- YRu3Si2 in P6/mmm, (20-21) surface: PBEsol surface energy γ 2.07 J/m²